With r2SCAN, we obtain for diffusion of the pair of substitutional Al and a vacancy on Ta sites along the (0001) twin boundary in WC-type TaN (remark: not checked against measurements; not relaxed in its magnetic state) a segregation energy from the same defect in bulk TaN (negative if bound) of -1.31 eV.